corundum (alumina), oxygen divacancy, charge -2, atom: Al with 3 O at 1.92 to 2.16 Å and 1 Al at 2.40 Å, 1.3 Å from the defect by DFT (r2SCAN) (remark: leaves out electrons in basins with no nucleus) => ground-state partial charge on aluminum from Bader analysis 1.95 e, Δq_Bader(Al) relative to the pristine bulk -0.56 e
free-standing TiO2 in the rutile structure (P42/mnm, (001) slab, thickness = 9 cation layers), before adsorption by PBEsol on r²SCAN+rVV10 geometries (remark: not checked against measurements) => γ_surf (mean of both faces) 1.5 J/m2, magnitude of the vacuum-level offset between the two faces 0.00 eV
low-cristobalite SiO2(101) surface with 4.9 F per 100 Å², etch step (*O)SiF3 + HF(g) → *OH + SiF4(g) (HF breaking the last Si-O back bond; once the site has reacted with 2 HF), 1.63 nm² slab model by HSE06-D3(BJ)//r²SCAN+rVV10 => position of the slab's lowest empty electronic level after the step and loss of any gaseous product (vacuum level set to zero) -2.08 eV
HfRh [Pm-3m], r2SCAN structure by PBEsol + Boltzmann transport with a constant mean free path (remark: not checked against measurements; the lattice has imaginary phonons at 295 K in one or more functionals) => three-axis-averaged transverse orbital Δρ/ρ(0) at Bℓ = 100 T nm (ℓ the mean free path) 0.74 %, three-axis-averaged transverse orbital Δρ/ρ(0) at Bℓ = 1000 T nm (ℓ the mean free path) 21 %, orbital contribution to the longitudinal magnetoresistance at Bλ = 100 T nm, averaged over x, y and z 0.41 %, orbital contribution to the longitudinal magnetoresistance at Bλ = 1000 T nm, averaged over x, y and z 10 %
amorphous In-Ga-Zn oxide (In:Ga:Zn = 5:1:6), O atom (bonded to 1 In and 3 Zn; 3.64 Å from the defect) at an O vacancy (charge +2; the missing O was bonded to 2 In and 1 Ga; nearest metals In at 2.2 Å, Ga at 2.5 Å, Zn at 3.2 Å, Zn at 3.3 Å and In at 3.3 Å) by DFT (r2SCAN) (remark: not checked against measurements; a learned potential made the glass; includes a lasting rearrangement of the glass; without the cell's charged background, about 0.2 eV higher per unit of positive charge; with the core hole its sign may differ) => O 1s BE shift (initial state only) vs. mean O BE of the defect-free film 0.08 eV, O 1s BE shift (initial state only, same atom, defective minus pristine) 0.02 eV
4H-SiC [P63mc], Nb on C's site, 4H polytype, quasi-cubic (k) C site, charge +1, Nb relaxed off the site, no free-carrier scattering, 1e20 defects/cm³, averaged over directions by HSE06 (partly with r²SCAN force constants) + T-matrix and Boltzmann transport (remark: the same calculation in r2SCAN missed its lab check on dopants that give free carriers; from a small supercell, whose images affect the defect strongly) => κ_lat at 300 K with the defects modeled as pure mass disorder 184 W m⁻¹ K⁻¹
fcc Al(111) with one adsorbed N atom per cell, 111 Å² surface cell by r²SCAN + Boltzmann transport (remark: this method missed its lab check) => non-specularity 1 − p of electron scattering (0 if specular) 0.690, dρ/d(1/t) per surface in the thick-film limit 6.54 μΩ cm nm, diffuse scattering cross-section per defect, σ_diff 23.6 Å², Δ(ρd) at 1 defect/nm², relative to the clean surface 2.24 μΩ cm nm
second intermediate in the aqueous cleavage of the Si-Si bond of Si(OSiH3)(SiH3)2-SiH3 (a cluster model of silicon under its native oxide) by F⁻, 3 further explicit waters, etchant at 1 mol/L, associative path; at this point: with the bond broken and a new group on the center by B3LYP-D4/C-PCM => Si–Si distance to the leaving group 3.290 angstrom, interatomic distance between Si and F in the new bond 1.664 angstrom, bond angle between the newly attached and departing groups 173 °
the 180° domain wall on (010) in polar orthorhombic (Pca21) ZrO2, with the tetragonal pattern reversed and the polar layers in register, which is locally Pbca, at -2% biaxial strain across the polar axis by DFT (PBEsol) (remark: not checked against measurements) => domain wall energy density -51.2 mJ/m², barrier for the whole wall to move one step with oxygen crossing the cation plane 159.8 mJ/m², change in P across the wall, with O moving through the cation plane 129.4 μC cm⁻²
amorphous phase of In-Ga-Zn-O with 10:1:1 cation stoichiometry, In atom (neighbours O at 2.09, 2.13, 2.15, 2.23 and 2.27 Å; H at 1.98 Å; nearest metal In at 3.12 Å; 1.98 Å from the defect) at interstitial H (charge -1; as H on metal; nearest metals In at 2.0 Å, In at 2.0 Å, In at 2.5 Å, In at 3.0 Å and Zn at 3.1 Å) by DFT (r2SCAN) (remark: such values missed their lab check, which had only other elements; a learned potential made the glass; usually not the lowest form at this charge) => ¹¹⁵In NQCC (C_Q) 193 MHz, quadrupolar asymmetry parameter ηQ 0.36
clean (110) surface of RuAl, surface Ru atom (bonded to H, 6 Al and 4 Ru; 0.1 Å above the adsorbate-free surface's top heavy atom; one of 2 alike) beside intact adsorbed SiMe3(NHSiMe3), surface coverage 1.00 nm⁻² by PBEsol ΔSCF on r²SCAN+rVV10 geometries (remark: its lab check passed, but had no case like this; at best metastable, as a reacted form is lower) => ruthenium 3d5/2 core-electron binding energy shift (ΔCEBE) from the same level in the substrate -0.05 eV
reaction RuCp(CO)2* → RuCp(CO)* + CO* on Ru(10-15) by rev-vdW-DF2 (remark: this method missed its lab check) => ETS − EIS, with the adsorbed reactant as initial state 0.08 eV